Calculated properties

At the DFT-LDA level, antipolar o-HfO$_{2}$ (Pbca) with Sn substituted at 6.25% of the cation sites (clamped to the polar phase's (111) plane at 0% biaxial strain, in its own lowest orientation, one quasi-random Hf30Sn2O64 cell) (remark: not checked against measurements) shows a theoretical energy gap (counting any defect levels) of 3.88 eV.
At the HSE06 hybrid DFT level, a-In-Ga-Zn-O (In:Ga:Zn = 3:2:1) containing an O_i defect (remark: a learned potential made the glass; not checked against measurements; it may sooner change its charge at most sites; a lower hop is often missed) shows a standard deviation over sites of the lowest single-hop barrier (charge 0, the O-O bond passes to another pair of O) of 0.29 eV.
According to optB86b-vdW on r2SCAN geometries, In migration by the vacancy mechanism in HfC [Fm-3m] (on C's site, paired with a vacancy of C) (remark: the same calculation in r2SCAN missed its lab check) has a Q at fixed vacancy concentration of 3.54 eV.
At the HSE06-D3(BJ)//r2SCAN+rVV10 level, the ligand transfer O* + BBr3 → O-BBr2* + Br*, which hands Br to a top Hf atom (originally bonded to 6 O) on bare monoclinic HfO2(-111) (1.31 nm² cell) (remark: not checked against measurements; a higher saddle may lie on the way; the saddle covers only part of the step) shows a reverse activation energy of 0.25 eV.
According to r2SCAN meta-GGA, an O atom (bonded to 2 In, 1 Ga and 1 Zn; 2.63 Å from the defect) at interstitial H (charge -1; as a hydroxyl; nearest metals In at 2.6 Å, In at 2.6 Å, In at 2.6 Å, Ga at 2.7 Å and Zn at 2.9 Å) in amorphous oxide with a metal composition of In:Ga:Zn = 5:1:6 (remark: not checked against measurements; a learned potential made the glass; it may ionize in a larger cell; metals trap two of the electrons, and in HSE06 such forms are almost never as stable as charge +1; includes a lasting rearrangement of the glass; without the cell's charged background, about 0.2 eV higher per unit of positive charge; with the core hole its sign may differ) has an initial-state oxygen 1s core-electron binding energy minus its mean value in the film without defects of 0.27 eV and an initial-state O 1s core-level binding energy shift relative to the same atom in the defect-free structure of -0.12 eV.
At the rev-vdW-DF2 level, the band of the bend of OH bonded to Si (mixed with the Si-O stretch of OH bonded to Si; motion of the slab's own bonds; one mode per cell) at the reacting site before the step O-H* + Hf(NEtMe)4 → O-Hf(NEtMe)3* + HNEtMe on (101) surface of α-cristobalite SiO$_{2}$ with 4.9 Q³ silanols/nm² (1.6 nm² cell) (remark: such values missed their lab check in r2SCAN+rVV10) shows a vibrational frequency in the harmonic approximation of 976 cm^-1.
At the r2SCAN meta-GGA level, a Zn atom (bonded to 4 O; 3.92 Å from the defect) at interstitial H (charge -1; as a hydroxyl; nearest metals Ga at 2.2 Å, Ga at 2.5 Å, Zn at 2.6 Å, Zn at 2.6 Å and Zn at 2.9 Å) in amorphous oxide of Ga and Zn in the atomic ratio 1:5 (remark: such values missed their lab check; a learned potential made the glass; it may ionize in a larger cell; metals trap two of the electrons, and in HSE06 such forms are almost never as stable as charge +1) shows a ⁶⁷Zn quadrupole coupling C_Q (eQV_zz/h) of 22.6 MHz and an asymmetry parameter η of the electric field gradient tensor of 0.46.
At the r2SCAN+rVV10//rev-vdW-DF2 level, the reaction Rh(CH2CHCHCH2)(Cp)* → Rh(Cp)* + CH2CHCHCH2* on Rh(111) (remark: the same calculation in rev-vdW-DF2 missed its lab check; an adsorbate's ring lies on the surface, and has nearly left its metal; DFT didn't follow the whole path; the slab's lower magnetic state isn't used) shows an activation energy from the adsorbed reactant of 0.70 eV.